DFT results

Compound & System & Functional & Strain energy per atom [meV per atom] & Mean in-plane 2D stress (positive = tensile) [N/m] \\
\hline
USbAsO$_{6}$ & sheet, biaxial in-plane strain ε = +2% & DFT-r2SCAN & 4.467 & 1.139 \\